Calculated properties

compound & symmetry & theory & zero-point renormalization of the band gap at fixed lattice parameters [meV] & band gap renormalization at 300 K (fixed lattice) [meV] \\
\hline
4H-SiC & P63mc & PBEsol's harmonic phonons & -183 & -214 \\